orthorhombic HfWSi [Pnma, No. 62] was studied in Ziman's formula (on r2SCAN's electron-phonon coupling, with PBEsol's spin-orbit correction), where its rise of the phonon-limited resistivity with temperature at 300 K equals 0.373 % per K.
Sc3HfN4 [Cmmm] was studied in Ziman's formula (on r2SCAN's electron-phonon coupling, with PBEsol's spin-orbit correction), where its rise of the phonon-limited resistivity with temperature at 300 K equals 0.525 % per K.
Within Ziman's formula (on r2SCAN's electron-phonon coupling, with PBEsol's spin-orbit correction), orthorhombic ditantalum silicide [Pnma, No. 62] (spin-orbit: if heavy) is found to have a rise of the phonon-limited resistivity with temperature at 300 K of 0.369 % per K.
hexagonal Sc3Ir2In3 [P-62m, No. 189] was studied in Ziman's formula (on r2SCAN's electron-phonon coupling, with PBEsol's spin-orbit correction), where its rise of the phonon-limited resistivity with temperature at 300 K equals 0.358 % per K.
orthorhombic Ti3W2MoB4 [Amm2, No. 38] (spin-orbit: if heavy) was studied in Ziman's formula (on r2SCAN's electron-phonon coupling, with PBEsol's spin-orbit correction), where its rise of the phonon-limited resistivity with temperature at 300 K equals 0.454 % per K.
orthorhombic Sc4GeTe3 [Cmmm, No. 65] was studied in Ziman's formula (on r2SCAN's electron-phonon coupling, with PBEsol's spin-orbit correction), where its rise of the phonon-limited resistivity with temperature at 300 K equals 0.364 % per K.
Within Ziman's formula (on r2SCAN's electron-phonon coupling, with PBEsol's spin-orbit correction), tetragonal Ba10Sb4O3 [I4/mmm, No. 139] is found to have a rise of the phonon-limited resistivity with temperature at 300 K of 0.346 % per K.
HfZr7 [P-6m2] (spin-orbit: if heavy) was studied in Ziman's formula (on r2SCAN's electron-phonon coupling, with PBEsol's spin-orbit correction), where its rise of the phonon-limited resistivity with temperature at 300 K equals 0.350 % per K.
Within Ziman's formula (on r2SCAN's electron-phonon coupling, with PBEsol's spin-orbit correction), monoclinic Sc8OsPt2 [C2/m, No. 12] is found to have a rise of the phonon-limited resistivity with temperature at 300 K of 0.358 % per K.
hexagonal Th3Ru2Al4 [P-6, No. 174] was studied in Ziman's formula (on r2SCAN's electron-phonon coupling, with PBEsol's spin-orbit correction), where its rise of the phonon-limited resistivity with temperature at 300 K equals 0.356 % per K.
Within Ziman's formula (on r2SCAN's electron-phonon coupling, with PBEsol's spin-orbit correction), tetragonal Sc2ZrOs2Cd [P4/mmm, No. 123] is found to have a rise of the phonon-limited resistivity with temperature at 300 K of 0.363 % per K.
Within Ziman's formula (on r2SCAN's electron-phonon coupling, with PBEsol's spin-orbit correction), Sc10Tl4O3 [I4/mmm] is found to have a rise of the phonon-limited resistivity with temperature at 300 K of 0.391 % per K.